Calculated properties

* hexagonal PdMoGe (#189): PET-OMAD-S (machine-learned potential) volume per atom 14.8 Å³ per atom
* monoclinic Cu4SiCO6 (#5), at p = 8 GPa: RPBE volume per atom 12.9 Å³ per atom